Simulation summary

Task: estimate the DFT (PBEsol) result for randomly placed Ru atoms on Ni sites in NiAl (Pm-3m) (6.1 per 100 lattice sites, or 12% of the Ni sites).
Answer: rms displacement u_rms of atoms from their lattice sites 0.04 Å and greatest principal strain in any simulation cell with respect to the perfect crystal of equal volume, uncertain by ≤2 points 0.4 %